IrMgNiSc (F-43m, #216) by r²SCAN => volume-normalized absorption cross section of a small nanosphere in water (400–700 nm) 24 μm²/μm³, volume-normalized absorption cross section of a small nanosphere in water (700–1350 nm) 4.3 μm²/μm³
Mn3Rh (I4/mmm) by r²SCAN => volume-normalized absorption cross section of a small nanosphere in water (400–700 nm) 11 μm²/μm³, volume-normalized absorption cross section of a small nanosphere in water (700–1350 nm) 3.5 μm²/μm³
AuCo3Sc4 (P4/mmm, #123) by r²SCAN => volume-normalized absorption cross section of a small nanosphere in water (400–700 nm) 14 μm²/μm³, volume-normalized absorption cross section of a small nanosphere in water (700–1350 nm) 8.5 μm²/μm³
Sc4SnBiTe2 (P2/m) by r²SCAN+rVV10 => volume-normalized absorption cross section of a small nanosphere in water (400–700 nm) 15 μm²/μm³, volume-normalized absorption cross section of a small nanosphere in water (700–1350 nm) 6.0 μm²/μm³
Na2PdP (Cmcm) by r²SCAN => volume-normalized absorption cross section of a small nanosphere in water (400–700 nm) 16 μm²/μm³, volume-normalized absorption cross section of a small nanosphere in water (700–1350 nm) 9.2 μm²/μm³
NiCu4Ga (C2/m) by r²SCAN => volume-normalized absorption cross section of a small nanosphere in water (400–700 nm) 21 μm²/μm³, volume-normalized absorption cross section of a small nanosphere in water (700–1350 nm) 4.1 μm²/μm³
Hf3RhPd2Al3 (P-62m) by r²SCAN => volume-normalized absorption cross section of a small nanosphere in water (400–700 nm) 13 μm²/μm³, volume-normalized absorption cross section of a small nanosphere in water (700–1350 nm) 4.5 μm²/μm³
Cu2RuTi3 (P4/mmm, #123) by r²SCAN => volume-normalized absorption cross section of a small nanosphere in water (400–700 nm) 12 μm²/μm³, volume-normalized absorption cross section of a small nanosphere in water (700–1350 nm) 5.2 μm²/μm³
Al3LaPt (Pnma, #62) by r²SCAN => volume-normalized absorption cross section of a small nanosphere in water (400–700 nm) 14 μm²/μm³, volume-normalized absorption cross section of a small nanosphere in water (700–1350 nm) 6.0 μm²/μm³
Ni5Rh2Cu (I4/mmm) by r²SCAN => volume-normalized absorption cross section of a small nanosphere in water (400–700 nm) 12 μm²/μm³, volume-normalized absorption cross section of a small nanosphere in water (700–1350 nm) 2.6 μm²/μm³
La4Au9Al13 (P-6m2) by r²SCAN => volume-normalized absorption cross section of a small nanosphere in water (400–700 nm) 16 μm²/μm³, volume-normalized absorption cross section of a small nanosphere in water (700–1350 nm) 5.6 μm²/μm³
CuIr2Y4 (R-3m, #166) by r²SCAN => volume-normalized absorption cross section of a small nanosphere in water (400–700 nm) 21 μm²/μm³, volume-normalized absorption cross section of a small nanosphere in water (700–1350 nm) 7.7 μm²/μm³
Ag3SnZn (P21/m, #11) by r²SCAN => volume-normalized absorption cross section of a small nanosphere in water (400–700 nm) 18 μm²/μm³, volume-normalized absorption cross section of a small nanosphere in water (700–1350 nm) 2.6 μm²/μm³
Ca2Pd12Si7 (P-3, #147) by r²SCAN => volume-normalized absorption cross section of a small nanosphere in water (400–700 nm) 19 μm²/μm³, volume-normalized absorption cross section of a small nanosphere in water (700–1350 nm) 5.1 μm²/μm³
Ag2Au5La5 (C2/m, #12) by r²SCAN => volume-normalized absorption cross section of a small nanosphere in water (400–700 nm) 31 μm²/μm³, volume-normalized absorption cross section of a small nanosphere in water (700–1350 nm) 5.2 μm²/μm³
Ni3Y2 (Immm, #71) by r²SCAN => volume-normalized absorption cross section of a small nanosphere in water (400–700 nm) 15 μm²/μm³, volume-normalized absorption cross section of a small nanosphere in water (700–1350 nm) 5.0 μm²/μm³